Calculated properties

Y(0001) on LiNbO3(11−20) (lithium niobate structure) | r²SCAN+rVV10 (remark: the interface didn't stay intact) | interfacial distance 0.83 Å
Nb(110)/Li2O(111) | r²SCAN+rVV10 | interfacial distance 2.52 Å